Calculated properties

amorphous InZnO_x (In/Zn = 1/3), H atom (of a hydroxyl; nearest O at 0.974 and 2.10 Å; its O has Zn at 2.16 Å (which has 4 O), In at 2.25 Å (5 O), Zn at 2.26 Å (5 O)) at interstitial H (charge +1; as a hydroxyl; nearest metals Zn at 2.2 Å, Zn at 2.3 Å, In at 2.7 Å, In at 2.8 Å and Zn at 2.9 Å) by LAK on r2SCAN geometries (remark: such values missed their lab check, which had only other elements; a learned potential made the glass) -> NQCC C_Q for ²H 0.272 MHz, quadrupolar asymmetry parameter ηQ 0.06
silicon atom replacing gallium in a free-standing GaS monolayer by rev-vdW-DF2 -> q at EF = E_VBM + Eg/2 1 e
AlCl₃ on mono-Br-terminated Si(100)-(2×1), both dimer atoms carrying one Br each, non-dissociative adsorption, θ = 0.85 nm⁻² by RPBE-D3//r2SCAN+rVV10 (remark: not checked against measurements; counts from the monomer, though the vapour can be largely dimers) -> electronic adsorption energy ΔE_ads, exothermic negative -0.41 eV
hydroxylated (1̄11) surface of monoclinic HfO₂ with 2.3 terminal and 2.3 bridging OH groups per nm², C atom (in C6H17HfN2; bonded to 3 H and N; one of 2 alike) of the adsorbed product of the step O-Hf(NEtMe)3* → O-HfH(NEtMe)2* + MeN=CHMe (earlier: Hf(NEtMe)4 binds at O-H and loses NEtMe as HNEtMe), adsorbate coverage of 0.76 per nm² by HSE06 ΔSCF on r2SCAN+rVV10 geometries (remark: not checked against measurements; the product may have lower forms) -> binding-energy offset of the C 1s photoemission line from that of C bonded to one N and 3 H in Hf(NMeEt)4 gas -0.18 eV
non-crystalline In–Ga–Zn oxide with [In]:[Ga]:[Zn] = 1:3:2, Zn atom (bonded to 5 O; 3.39 Å from the defect) at an O vacancy (charge 0; the missing O was bonded to 1 In and 3 Ga; nearest metals Ga at 1.4 Å, Ga at 1.5 Å, Ga at 2.4 Å, In at 2.4 Å and Ga at 3.2 Å) by LAK on r2SCAN geometries (remark: such values missed their lab check; a learned potential made the glass) -> zinc-67 quadrupolar coupling C_Q -17.8 MHz
amorphous InGaZnO₄ cooled from the melt at 3 K/ps, O atom (bonded to 1 In, 1 Ga and 1 Zn; 3.52 Å from the defect) at an O vacancy holding two H (charge +2; as one H on metal and a hydroxyl; the missing O was bonded to 3 In and 1 Zn; nearest metals In at 2.1 Å, In at 2.1 Å, In at 2.6 Å, Zn at 2.7 Å and Ga at 3.2 Å) by HSE06 on r2SCAN geometries (remark: such values missed their lab check; a learned potential made the glass) -> C_Q (e²qQ/h) of ¹⁷O 3.30 MHz
anatase TiO2 with 2 Sc for Ti and 2 F for O in 8 formula units, lowest arrangement found, stress-free, space group C2/m by HSE06 on r2SCAN+rVV10 geometries (remark: not checked against measurements) -> theoretical Eg 3.9 eV
the gas-phase dissociative electron attachment e⁻ + InH2Ph → InHPh + H⁻ by PBE0-D3(BJ)//ωB97X-D3(BJ) (remark: not checked against measurements) -> thermodynamic threshold energy at 0 K 2.34 eV
a free-standing (001) film of 10 cation layers cut from α-PbO2-type (Pbcn) TiO2, indexed on a 4.5 × 5.5 × 4.9 Å cell, bare by r2SCAN+rVV10 (remark: not checked against measurements; these methods wrongly put other TiO2 phases below rutile) -> total energy referenced to the bulk rutile structure (space group P42/mnm) 215.0 meV per cation, ΔE_bulk of the parent crystal vs. rutile (P42/mnm) -26.6 meV per cation
CHCO on CH₃C/Rh(111) at a precoverage of 6.0 CH₃C/nm², simulation cell of 1.01 nm² in the surface plane by optB88-vdW//rev-vdW-DF2 (remark: the same calculation in rev-vdW-DF2 missed its lab check on clean surfaces) -> formation energy taking CH₄(g), H₂O(g) and H₂(g) as reference states 2.40 eV, ΔE_ads relative to the clean surface (positive = weaker adsorption) -0.01 eV
OH-terminated α-cristobalite SiO₂(101) bearing 4.9 single Si–OH groups per square nanometer, N atom (in C9H22N3, which has no bond to the surface; bonded to 3 C) of reacted N,N'-diisopropyl-N'',N''-dimethylguanidine (turned into C9H22N3 (with H from the slab, with no bond to the surface)), adsorbate coverage of 0.61 per nm² by r2SCAN ΔSCF on r2SCAN+rVV10 geometries (remark: its lab check passed, but had no case like this; other products may be lower) -> N 1s core-level binding energy (CLBE, from the surface's pre-adsorption vacuum level, aligned to one measured peak) 406.06 eV
O-atom loss on electron ionization of gaseous POCl₃ (products: PCl₃⁺ + O + 2 e⁻) by ωB97M-V//ωB97X-D3(BJ) (remark: not checked against measurements) -> thermodynamic threshold energy at 0 K 14.96 eV
surface reaction SiH₃OC(CH₃)(CHC(CH₃)(O))_ads → acac_ads + SiH₃_ads on Ir(111), acac: acetylacetonate by rev-vdW-DF2 (remark: this method missed its lab check; the path may rise further; the barrier may be far too high, as the path may not begin at the reactant's lowest pose; it probably has a faster way to split; only an estimate, as no saddle converged; further bonds break past the saddle) -> apparent activation energy relative to the gas-phase reactant -0.91 eV
gaseous BF2Cl, name: chlorodifluoroborane by ωB97M-V//ωB97X-D3(BJ) -> vertical IE 12.87 eV, adiabatic ionization potential 12.45 eV
acetic acid-induced W–O scission in WO₂(OH)-OWO₂OH (a cluster mimicking WO₃) in aqueous medium, pathway other than the lowest located, new ligand first coordinates at the metal center, 3 additional waters treated explicitly, 1 molar etchant by LC-ωPBE-D3(BJ)/SMD//B3LYP-D4 (remark: this method missed its lab check; the metal has fewer neighbors than in many solids, so may react far more easily than its film; the metal may hold too few waters; ωB97M-V's barriers on metals are below measured ones; forms with a further bridge, which can be much lower, were left out) -> free energy of activation ΔG_act (25 °C, max. rise from reactants or any prior minimum) 52.1 kJ mol⁻¹
La-substituted wurtzite Al₀.₆₇Sc₀.₃₃N (8.33% cation-site substitution), (0001)-oriented film at +1% biaxial strain, single Al₂₈Sc₁₆La₄N₄₈ special quasirandom structure, lowest unconstrained polarization-switching path found for 48 formula units by HSE06 on r2SCAN+rVV10 geometries (remark: not checked against measurements) -> ferroelectric switching barrier 54.6 meV per formula unit
S substituting for Si at the coincidence interface of Si-terminated NiSi2(111) with Ti-terminated TiN(111), A = 0.88 nm² per solute, coincidence lattice of 7:12 surface meshes, azimuthal rotation 10.9°, TiN strained by -2.8% and -2.8% by PBEsol (remark: the same calculation in r2SCAN missed its lab check; an idealized interface, with no sites tried inside the TiN; the conductor would break within itself first) -> Rice-Wang change in cleavage work per impurity atom (negative when embrittling), impurity left on the NiSi₂ side of the cleaved interface -0.01 eV
polar orthorhombic (Pca21) HfO2 with Ti on 9.38% of the cation sites, stress-free, one quasi-random Hf29Ti3O64 cell by r2SCAN+rVV10 -> effective coordination number of Ti 5.8, mean bond length around Ti 2.006 Å, effective coordination number of Hf 6.8, mean bond length around Hf 2.127 Å, effective coordination number of O 3.4, mean bond length around O 2.113 Å
the gas-phase ion-pair formation e⁻ + B(allyl)Me2 → B(allyl)Me⁺ + CH3⁻ + e⁻ by PBE0-D3(BJ)//ωB97X-D3(BJ) (remark: not checked against measurements) -> thermodynamic threshold energy at 0 K 10.24 eV
the aqueous conversion of [Pb(C5H7O2)(H2O)3]⁺ (roughly square pyramidal, singlet, ligand bound by 2 carbonyl O) to [Pb(C5H7O2)(H2O)2]⁺ (seesaw, singlet, ligand bound by 2 carbonyl O), balanced by liquid water; ligand, in any protonation state: acetylacetonate by LC-ωPBE-D3(BJ)/SMD//B3LYP-D4 with no outer waters (remark: not checked against measurements) -> ΔG⦵ at 25 °C -9.1 kJ mol⁻¹
bare Mo(110) slab, Mo(CO)6 adsorbed on a full inhibitor layer of butyl(dimethylamino)dimethylsilane (bound by SiMe2(nBu)(NMe2) → SiC8H20N* + ½ H2; 2.0 per nm²), lateral cell area: 1.54 nm² by rev-vdW-DF2//r2SCAN+rVV10 (remark: not checked against measurements) -> adsorption energy for molecular (undissociated) adsorption, negative if favorable -0.41 eV
a shorted capacitor of polar (Pca21) Hf0.5Zr0.5O2 (001) between Mo(110) electrodes, 8 cation planes thick, ordered alloy, bcc Mo strained to fit the film, abrupt single-domain model, polarization counted from cubic fluorite, polarized from bottom to top, with one O moved from the film's outermost layer into the electrode at the top interface, one per 79 Å², neutral cell by r2SCAN+rVV10 (remark: not checked against measurements) -> distance from the removed atom's site to the nearest zirconium after ionic relaxation 2.26 Å, distance from the removed atom's site to the nearest oxygen after ionic relaxation 2.15 Å, distance from the removed atom's site to the nearest molybdenum after ionic relaxation 2.10 Å, distance from the removed atom's site to the nearest hafnium after ionic relaxation 2.35 Å, distance from the moved O to the nearest Mo (after relaxation) 1.99 Å
aqueous half-reaction [Cu(C2H3N3)(H2O)5]²⁺ + e⁻ ⇌ [Cu(C2H3N3)(H2O)2]⁺ + 3 H2O, ligand, in any protonation state: 1,2,3-triazole by PBE0-D3(BJ)/SMD//B3LYP-D4 with no outer waters and a literature proton hydration energy (remark: the same calculation in ωB97M-V/SMD missed its lab check; the method's mean absolute error on like measurements is 0.38 V) -> standard-state reduction potential referenced to SHE 0.66 V
PtCl₂(CO)₂ + CH₃OH → Pt(CH₃O)Cl(CO)₂ + HCl (gas-phase protonolysis) by PW6B95-D3(BJ) on a saddle from the learned potential OrbMol-v2 (remark: not checked against measurements; DFT didn't confirm this saddle) -> zero-point-exclusive TS energy relative to the reactants at infinite separation (S = 0 path, elementary step 2 of 2) 78.9 kJ mol⁻¹